Relaxed structures from a DFT study of interstitial O near the interface of amorphous HfO2 on amorphous Al2O3

They can include metastable forms and reference structures, such as a clean host or a free molecule. Learned potentials proposed many of the starting structures, and made any amorphous part.

A periodic cell (Al104Hf80O317, charge -2), relaxed in HSE06:
501
Lattice="11 11 0 -11 11 0 0 0 23.3476" pbc="T T T"
Al -3.275 5.663 0.03
O 6.682 13.702 0.001
O 0.72 4.554 0.094
Hf -0.077 6.595 0.13
Al 3.412 7.217 0.064
O 0.8 15.552 0.142
Hf 0.032 17.571 0.279
Hf 1.221 20.569 0.312
Hf -6.277 13.3 0.414
O -1.307 2.97 0.549
O -8.543 11.212 0.453
O 2.464 11.383 0.473
Hf 4.783 13.261 0.465
O -1.281 14.049 0.549
O 3.876 16.505 0.545
O 3.777 5.531 0.616
O -4.062 7.166 0.637
O 6.987 7.223 0.644
Hf 1.276 9.711 0.555
Hf -2.802 12.791 0.787
Hf 8.21 12.706 0.866
Hf -6.504 10.06 0.982
Hf 4.487 10.065 1.034
O 8.908 10.811 0.983
Hf -3.031 8.87 1.132
O 1.266 7.778 1.164
O -1.251 7.962 1.228
Hf 7.995 8.947 1.151
O -1.165 19.046 1.271
O -6.605 7.856 1.366
O -2.502 10.911 1.424
O 1.455 18.704 1.383
O 4.414 7.883 1.476
O 1.015 1.951 1.615
O -3.467 15.996 1.609
O -3.523 4.959 1.658
O 6.336 10.023 1.731
O 1.076 13.037 1.688
Hf -5.537 5.811 1.886
Hf 5.483 5.843 1.867
O -4.786 9.813 1.906
O -5.88 14.743 1.912
O -6.585 12.111 1.952
O 4.427 12.059 2.035
O 5.102 14.707 1.98
Hf 0.065 3.759 2.11
O -0.812 5.566 2.072
O -0.723 16.639 2.076
Hf 0.097 14.796 2.204
O 0.722 20.99 2.243
O 0.446 10.059 2.314
O 2.96 9.884 2.418
O -7.719 9.916 2.564
O -3.901 12.752 2.596
Hf -8.703 11.733 2.702
O 7.125 12.557 2.676
Hf 2.373 11.853 2.79
O 1.706 4.431 2.917
Hf -0.029 8.177 2.977
Hf -0.093 19.2 3.037
O 1.69 15.386 3.098
Hf 3.03 18.945 3.085
O -2.67 9.038 3.175
O 8.097 9.115 3.262
Hf -2.492 5.256 3.395
Hf -3.62 10.871 3.392
Hf -2.506 16.286 3.383
O 4.019 17.235 3.36
O -1.43 3.431 3.532
O 4.225 6.305 3.526
O -4.349 6.475 3.524
Hf 3.492 8.187 3.54
O -1.423 14.471 3.545
O -4.264 17.49 3.508
O 1.691 7.29 3.592
Hf -5.686 13.598 3.63
Hf 6.895 10.73 3.726
Hf 5.361 13.671 3.717
O 1.378 18.09 3.842
O -1.447 6.992 4.13
O 5.056 9.551 4.061
O -7.517 12.77 4.067
O -1.484 18.022 4.128
O 3.551 12.812 4.181
O -3.902 14.948 4.31
O 7.093 14.887 4.309
Hf 2.623 5.176 4.449
O -9.79 11.884 4.37
O 8.863 11.441 4.505
O -2.003 11.519 4.464
O 1.304 11.867 4.46
O -6.484 15.162 4.546
Hf 2.649 16.164 4.649
Hf -3.442 7.942 4.739
O 4.548 15.218 4.673
O -0.124 20.103 4.844
Hf 7.649 7.902 4.885
O -7.591 8.568 4.887
O -0.048 9.049 4.868
O -4.512 9.781 4.906
Hf 8.423 13.389 4.978
Hf -2.564 13.465 5.026
O -4.526 12.546 5.121
O 6.398 12.444 5.152
Hf -0.196 10.994 5.423
Hf 10.728 11.04 5.376
O 1.9 3.54 5.466
Hf -5.193 16.511 5.466
Hf -5.227 5.58 5.628
O -3.154 5.982 5.647
O 3.287 8.154 5.561
O 6.945 9.803 5.62
O 1.963 14.506 5.61
O -3.11 16.936 5.632
O 1.396 6.094 5.892
O 5.896 7.51 5.907
O -5.103 7.597 5.949
Hf -8.396 12.618 5.993
O -0.733 2.012 6.079
O -0.862 5.125 6.102
Hf -0.463 7.232 6.075
Hf -6.277 9.287 6.096
O -6.825 11.246 6.096
Hf 2.646 12.607 6.134
O -0.692 12.993 6.14
O -0.838 16.037 6.062
O 1.428 17.007 6.138
Hf -0.36 18.162 6.078
O -2.274 8.595 6.2
Hf 4.856 9.293 6.195
O 4.176 11.227 6.256
O -2.119 19.385 6.382
O 3.892 16.921 6.473
O 3.955 5.592 6.606
O -9.591 11.012 6.74
O -2.841 3.146 6.83
O 1.424 10.991 6.801
O -6.73 13.762 6.818
O -2.812 14.142 6.871
Hf 0.731 4.192 6.958
O 4.383 13.797 7.065
Hf 0.706 15.138 7.055
Hf -5.369 12.272 7.2
O 0.919 8.213 7.32
O 9.929 10.621 7.341
Hf 5.666 12.226 7.321
O 1.006 19.215 7.295
Hf -2.5 5.072 7.439
Hf 2.664 7.065 7.396
O -1.077 10.606 7.379
O -4.624 15.979 7.378
O -4.659 5.001 7.481
Hf -3.074 9.847 7.507
Hf 7.978 9.841 7.463
O -3.267 11.83 7.525
Hf -2.488 16.058 7.452
O 7.757 11.829 7.596
O -5.109 10.159 7.728
Hf 2.622 17.946 7.716
O 1.61 2.441 7.763
O -1.406 6.908 7.85
O -7.261 8.71 7.875
O 5.892 10.132 7.911
O 1.652 13.389 7.862
O -1.175 17.72 7.897
Hf -1.512 1.808 8.017
O 3.785 8.678 7.998
Hf -1.528 12.768 8.045
Hf -6.312 15.221 8.215
O 1.687 5.384 8.252
Hf 0.692 20.966 8.309
O -0.872 3.831 8.354
Hf 0.673 9.943 8.376
O -0.878 14.778 8.401
O 1.569 16.323 8.457
Hf 4.947 15.063 8.64
O -7.076 11.86 8.686
O -5.095 13.596 8.785
O 3.983 11.839 8.87
O 6.079 13.399 8.971
O 0.022 0.816 9.317
O 4.143 5.993 9.318
O 8.379 9.129 9.288
O -2.69 9.236 9.303
O 4.16 16.919 9.305
O 0.02 11.805 9.369
O -2.621 5.457 9.49
Hf 4.336 9.907 9.539
Hf -6.693 9.997 9.455
O -2.603 16.452 9.513
O 3.279 3.536 9.589
Hf -8.759 12.73 9.578
O -8.851 10.375 9.704
Hf 2.233 12.672 9.689
O 3.244 14.515 9.694
Hf -1.605 7.358 9.838
O 2.147 10.341 9.771
Hf -1.52 18.309 9.82
O -2.044 2.21 9.947
O -0.098 8.762 9.901
O 0.033 19.687 9.872
O 1.992 7.307 9.972
O -5.247 8.517 10.045
O -2.114 13.181 9.957
O 2.293 18.304 9.972
O 5.854 8.451 10.122
Hf 2.242 5.33 10.204
Hf 2.226 16.199 10.331
O -5.13 11.06 10.414
O 0.85 3.869 10.518
Hf -1.403 4.089 10.485
Hf -1.415 15.033 10.511
O 5.858 10.924 10.613
O 0.839 14.74 10.576
Hf -5.505 13.099 10.729
O 5.605 14.998 10.793
Hf 4.678 7.067 10.943
Hf -6.505 7.188 10.874
Hf 5.53 12.888 10.874
O -0.55 6.08 11.019
Hf 7.348 9.588 11.044
Hf -3.776 9.67 11.039
O -5.441 15.087 10.967
O -0.434 17.017 10.992
O 3.633 8.835 11.239
O -7.321 12.537 11.236
Hf -0.778 0.904 11.251
Hf 1.512 8.821 11.315
O -7.384 9.015 11.254
Hf -0.783 11.811 11.293
O 3.662 12.55 11.347
Hf 1.514 19.916 11.334
O 1.283 1.496 11.543
O -2.666 7.908 11.459
O -2.517 18.863 11.508
O 1.263 12.426 11.639
O 8.299 11.299 11.719
O -2.711 11.265 11.758
O -2.765 4.442 12.012
Al -4.492 4.778 12.027
O 3.218 5.979 11.993
O -4.88 6.514 11.999
O 3.223 16.95 12.033
O -0.806 2.759 12.076
O 6.251 6.501 12.105
O -0.011 10.09 12.121
O -0.848 13.683 12.098
O -2.694 15.449 12.081
Al -4.421 15.745 12.147
O -0.011 21.143 12.076
Al 0.894 3.24 12.186
Al 0.849 14.159 12.258
O -4.536 13.078 12.605
Al -8.277 12.233 12.714
O 6.45 13.053 12.675
Al -0.242 17.266 12.748
Al -0.277 6.285 12.764
Al 2.707 12.202 12.808
O 1.117 18.453 12.815
Al -3.545 7.359 12.936
O 1.098 7.446 12.857
O -4.198 9.118 12.971
O 6.955 9.096 13.005
Al -3.412 18.349 12.999
O 0.632 4.799 13.103
O 0.631 15.765 13.12
O -8.891 10.486 13.218
O 2.122 10.463 13.27
Al -2.882 12.349 13.279
Al 8.113 12.318 13.286
O 2.217 2.922 13.354
O 2.201 13.902 13.41
O -1.966 6.351 13.543
Al 2.724 6.618 13.615
O 9.831 11.755 13.645
O -1.882 17.336 13.601
Al 2.726 17.614 13.638
O 4.228 11.643 13.706
O -6.783 11.67 13.651
O -1.173 11.727 13.684
O -4.442 4.592 13.815
Al -2.652 4.54 13.92
Al 0.329 10.646 13.874
Al -10.679 10.68 13.862
O -4.357 15.591 13.921
O -7.482 8.209 14.001
O 3.532 8.19 14.022
Al -2.572 15.542 14.01
Al -5.377 12.578 14.106
O -2.384 2.807 14.248
Al 5.633 12.53 14.184
Al -7.439 10.041 14.258
Al 3.566 10.01 14.295
O -2.355 13.799 14.292
O 4.392 5.867 14.471
O -3.996 11.497 14.479
O 7.032 11.461 14.505
O 4.354 16.875 14.487
Al -4.188 9.736 14.635
Al 1.503 4.082 14.665
O -4.275 7.308 14.703
Al 6.85 9.693 14.668
Al 1.504 15.081 14.707
O 6.78 7.32 14.76
O 0.846 1.199 14.89
Al -0.8 2.114 14.883
O 0.853 12.181 14.922
Al -0.788 13.091 14.923
Al -6.122 7.545 15.007
Al 4.904 7.529 15.02
O 1.956 5.825 15.066
Al -5.609 15.611 15.129
Al 5.375 15.609 15.098
O 1.934 16.837 15.092
O -0.196 9.62 15.222
O -0.19 20.649 15.227
O -0.187 3.799 15.317
O -5.836 9.51 15.285
O 5.184 9.495 15.281
O -5.774 13.803 15.358
O 5.225 13.802 15.363
O -0.18 14.804 15.376
O -2.796 9.176 15.58
O 8.229 9.174 15.659
O -2.605 5.185 15.754
Al -2.815 7.288 15.832
O -7.953 10.803 15.787
O 3.044 10.777 15.82
O -2.552 16.192 15.838
Al -2.789 18.303 15.919
O 2.384 3.19 15.981
Al -8.828 12.343 16.033
O 2.388 14.181 16.019
Al 2.176 12.323 16.072
O -1.044 7.063 16.17
Al -1.686 10.392 16.331
O -1.375 12.189 16.325
O 9.614 12.207 16.291
O -1.022 18.086 16.255
Al -0.798 5.156 16.4
Al 9.329 10.414 16.372
Al 0.031 8.432 16.508
Al -0.748 16.181 16.48
Al 0.044 19.472 16.53
O -6.717 7.348 16.672
O 4.336 7.351 16.684
Al 2.218 6.231 16.802
O 5.836 15.863 16.849
Al 2.278 17.267 16.826
O -5.163 15.873 16.885
Al -6.672 10.32 17.004
Al 4.334 10.292 17.018
Al -5.508 13.409 17.136
Al 5.485 13.394 17.134
O 1.605 7.901 17.168
O 1.611 18.931 17.175
Al -3.378 4.609 17.282
O 0.673 5.484 17.325
O -5.726 11.742 17.33
O 5.272 11.726 17.296
O 7.228 13.815 17.349
Al -3.387 15.655 17.341
O -3.67 7.162 17.428
O -3.756 13.842 17.364
O 0.729 16.521 17.401
O -3.642 18.133 17.505
O -0.667 9.687 17.631
O -3.012 10.948 17.585
O 8.017 10.967 17.619
Al -2.513 12.623 17.56
Al 8.51 12.643 17.556
O -8.546 12.55 17.743
O -0.642 20.72 17.673
Al 2.523 3.383 17.773
Al -5.399 7.621 17.787
Al 5.623 7.619 17.822
O 2.448 12.537 17.783
Al 2.535 14.382 17.805
O -1.464 4.289 17.867
O 3.16 5.177 17.876
O 3.188 16.178 17.91
O -5.491 9.338 18.025
O 5.531 9.338 18.031
O -1.381 15.372 17.986
O -8.052 10.083 18.226
O 2.954 10.057 18.241
Al 4.863 4.983 18.44
O -6.615 14.177 18.391
O 4.391 14.155 18.39
Al 4.904 15.963 18.431
Al 2.104 8.64 18.708
Al -4.123 10.221 18.694
Al 6.885 10.232 18.703
Al 2.079 19.686 18.704
O 1.138 3.549 18.922
Al 0.106 5.043 19
O -3.412 5.088 19.012
O 1.179 14.555 18.992
O -1.844 1.999 19.125
O -5.673 6.571 19.143
O -1.858 13.011 19.122
O -3.379 16.098 19.08
Al 0.149 16.051 19.075
O 5.29 6.577 19.176
Al -3.006 6.917 19.185
Al -0.317 10.36 19.245
O -1.261 6.724 19.26
Al -8.346 11.538 19.251
Al 2.672 11.505 19.283
Al -2.986 17.94 19.28
Al -0.356 21.38 19.328
Al -2.202 3.799 19.541
O -3.337 8.809 19.464
O 7.673 8.836 19.486
O -10.167 11.638 19.566
O 0.842 11.621 19.604
Al -2.174 14.799 19.584
O -1.268 17.836 19.553
O 0.632 8.936 19.655
O 0.65 19.979 19.716
O 1.119 6.22 19.949
O 3.027 7.945 20.011
O 3.03 18.934 19.959
O -4.296 11.42 20.071
O 6.692 11.43 20.062
O 1.087 17.238 20.08
Al 0.949 2.327 20.178
Al 0.994 13.307 20.229
O 5.341 15.422 20.237
Al -0.094 7.461 20.302
O -8.285 13.039 20.278
O 2.753 13.012 20.313
O -5.676 15.442 20.27
O -1.608 10.707 20.359
Al 3.971 14.239 20.432
Al -7.068 14.256 20.438
O -0.766 4.204 20.513
O 9.433 10.75 20.53
Al -2.722 12.242 20.522
Al 8.282 12.232 20.524
Al -0.024 18.563 20.515
O -7.252 10.69 20.552
O 3.757 10.665 20.572
O -0.735 15.155 20.587
Al 2.645 6.357 20.845
O -3.187 13.997 20.82
O 7.808 14.011 20.789
Al 2.689 17.343 20.816
Al -5.24 6.048 20.934
O -3.703 6.93 20.941
Al 5.707 6.091 20.984
O -3.75 17.964 20.984
Al -7.032 8.939 21.102
O 2.977 4.601 21.193
Al -3.772 8.664 21.166
Al 7.252 8.705 21.191
Al 3.976 8.917 21.184
Al -5.709 11.313 21.228
Al 5.296 11.292 21.241
O 2.995 15.586 21.17
O -5.347 9.371 21.424
O -5.956 13.262 21.428
O 5.673 9.392 21.458
O 5.067 13.262 21.469
Al -4.607 14.481 21.626
O -6.608 6.975 21.666
Al 6.423 14.444 21.668
O 4.355 7.008 21.757
O 0.472 2.441 21.892
O -0.383 7.779 21.956
O 0.549 13.415 21.969
Al -1.53 10.492 22.111
O 0.055 19.087 22.23
O -2.455 11.988 22.285
O 8.379 12.067 22.285
Al -0.669 3.841 22.356
O -4.617 5.055 22.387
O 8.333 9.209 22.45
Al 9.422 10.649 22.403
Al -0.604 14.868 22.4
O -4.597 16.082 22.402
O 1.975 6.484 22.515
O -2.76 9.274 22.463
O 2.044 17.461 22.536
O -1.674 5.364 22.759
O -7.829 8.956 22.79
O 0.029 10.621 22.77
O -10.86 10.968 22.79
O -1.56 16.522 22.76
O 3.203 9.009 22.882
Al 2.506 4.641 22.976
O -5.773 11.385 23.003
O 5.155 11.372 23.016
Al 2.578 15.683 22.952
Al 1.36 1.58 23.226
O 2.856 2.868 23.24
Al 1.559 12.829 23.318
O -4.334 13.7 23.269
O 2.963 13.96 23.283
Al -3.232 16.745 23.338
Al 3.548 18.177 23.283
